Relaxed structures from a DFT study of one added water molecule (whole or as two hydroxyls) in amorphous In-Ga oxide (In:Ga = 2:1)

They can include metastable forms and reference structures, such as a clean host or a free molecule. Learned potentials proposed many of the starting structures, and made any amorphous part.

A periodic cell (Ga24H2In48O109), relaxed in HSE06:
183
Lattice="13.109 0 0 0 13.109 0 0 0 13.109" pbc="T T T"
In 10.386 1.112 0.068
O 5.767 6.798 0.08
O 8.466 8.461 0.116
O 6.183 0.846 0.172
In 7.796 6.464 0.205
O 1.552 9.711 0.27
In 3.648 10.233 0.281
O 1.223 4.732 0.476
In 0.209 11.289 0.462
O 8.861 12.675 0.526
In 4.184 0.858 0.727
O 4.214 3.051 0.742
O 7.11 4.282 0.737
O 8.713 2.135 0.802
Ga 10.299 9.111 0.904
O 10.858 4.534 1.019
O 3.283 12.127 1.02
O 11.36 7.52 1.09
O 1.034 1.979 1.178
In 7.034 9.78 1.219
In 12.817 3.715 1.44
In 0.576 7.318 1.421
O 11.809 10.193 1.649
Ga 5.677 3.723 1.749
In 2.811 4.564 1.737
In 8.997 3.894 1.784
O 4.814 9.436 1.762
In 7.422 0.499 1.858
In 4.811 7.308 1.918
O 9.091 10.225 1.874
O 8.933 6.006 2.045
O 2.623 6.789 1.981
O 6.368 11.69 2.009
In 10.344 11.894 1.95
O 11.097 0.705 2.241
Ga 10.872 6.147 2.285
O 0.758 12.203 2.283
O 6.805 7.929 2.387
O 4.691 5.109 2.464
O 12.794 5.675 2.469
In 0.01 1.029 2.696
Ga 2.569 12.442 2.702
O 3.622 0.889 2.85
O 6.268 2.33 2.842
O 0.705 8.525 3.081
O 12.197 2.922 3.32
O 1.973 3.749 3.409
Ga 7.937 6.951 3.438
O 9.534 8.183 3.403
O 8.646 0.154 3.506
In 5.375 10.856 3.642
O 9.15 3.222 3.694
O 6.863 5.359 3.726
In 12.527 10.023 3.675
Ga 9.207 9.979 3.846
O 3.251 11.104 3.759
In 2.185 7.346 3.976
O 10.718 11.111 3.98
In 10.232 1.537 4.089
O 10.855 5.929 4.157
O 4.253 7.142 4.227
O 7.514 10.596 4.304
O 1.179 0.834 4.412
In 4.902 1.443 4.44
In 12.575 4.717 4.438
Ga 5.119 5.488 4.447
In 7.283 3.49 4.516
Ga 1.981 2.496 4.699
O 0.615 11.235 4.939
O 5.516 12.573 4.946
O 4.945 3.714 5.006
O 0.978 6.209 5.267
O 7.827 7.302 5.297
In 10.241 7.574 5.293
Ga 2.337 10.66 5.279
In 7.64 12.79 5.311
O 11.743 0.905 5.466
O 2.34 8.817 5.546
O 12.026 8.839 5.507
O 6.723 1.759 5.586
O 5.18 9.761 5.6
Ga 0.176 12.881 5.716
O 0.862 3.527 5.831
O 9.399 9.507 5.784
O 3.327 1.863 5.862
O 9.195 1.087 6.037
In 7.328 9.427 6.085
O 11.397 3.961 6.164
O 7.987 4.473 6.311
O 5.325 5.987 6.308
In 4.451 7.96 6.42
In 0.595 8.106 6.568
Ga 7.131 6.225 6.722
In 11.005 10.368 6.764
O 2.911 11.603 6.754
Ga 1.143 5.074 6.881
Ga 10.561 0.199 6.966
In 12.517 2.452 6.985
In 4.203 3.503 7.024
O 7.137 11.434 6.96
In 5.053 11.557 6.99
O 9.779 6.836 7.145
O 12.194 12.046 7.068
O 0.838 0.806 7.23
In 9.905 4.765 7.236
In 7.725 2.451 7.288
O 6.528 8.074 7.446
O 2.872 5.067 7.497
O 9.711 11.828 7.613
In 2.87 0.533 7.727
O 0.137 6.434 7.672
O 0.662 9.716 7.851
O 4.895 0.325 7.998
O 3.121 7.866 8.034
O 5.91 3.296 8.23
O 11.286 1.268 8.293
O 10.884 9.198 8.424
O 0.333 3.905 8.456
O 7.928 0.837 8.581
O 3.035 2.45 8.638
O 9.008 3.438 8.649
O 7.237 5.91 8.645
In 2.517 10.133 8.695
O 4.532 10.32 8.652
Ga 10.342 7.494 8.82
Ga 3.085 6.273 8.929
In 8.08 11.726 8.872
In 13.003 12.938 8.984
O 10.662 5.531 9.142
Ga 7.051 7.845 9.226
H 11.614 3.547 9.404
O 2.069 12.336 9.376
Ga 1.514 2.909 9.488
Ga 6.04 4.647 9.534
O 7.47 9.754 9.531
In 6.017 1.107 9.606
In 12.779 5.737 9.579
In 12.591 9.517 9.598
In 9.539 1.818 9.883
O 4.533 5.671 9.908
O 8.844 7.584 9.966
O 0.452 1.515 10.145
O 11.899 7.61 10.117
O 12.111 11.457 10.117
H 12.274 2.355 10.192
O 11.535 3.039 10.212
O 1.68 6.112 10.152
O 6.386 12.222 10.204
In 8.899 5.246 10.288
O 1.404 9.481 10.4
In 5.518 10.231 10.503
O 5.802 8.025 10.581
O 5.5 2.749 10.841
O 9.122 11.429 10.876
O 10.639 0.655 11.14
O 7.797 1.27 11.089
O 7.047 4.811 11.08
O 1.774 3.532 11.227
Ga 2.6 12.494 11.197
In 8.651 9.385 11.314
Ga 10.833 11.943 11.328
O 9.408 3.444 11.499
O 3.829 11.153 11.51
O 12.257 5.278 11.62
Ga 4.713 6.847 11.652
In 3.802 3.336 11.752
O 3.122 1.12 11.932
Ga 1.634 5.452 11.934
Ga 1.81 8.588 11.893
In 11.313 7.166 12.072
O 10.709 9.272 12.15
In 7.434 12.503 12.059
O 1.005 12.575 12.127
In 7.347 2.916 12.204
Ga 11.007 4.043 12.19
O 9.538 6.027 12.167
O 3.591 8.307 12.156
In 0.845 1.584 12.267
O 3.507 5.405 12.32
O 6.793 10.459 12.322
O 0.744 7.197 12.472
O 11.97 2.527 12.849
O 11.449 12.19 13.077
